compound, symmetry, functional, remark, result
AgAuY2O4, P-6m2, r2SCAN, doubtful: it includes the strain energy of another functional's geometry, formation energy per atom -2.51 eV atom⁻¹
CoNiGeSi, Pmm2, PBE, -, density of states within about 0.4 eV of the Fermi energy 0.478 states/eV per atom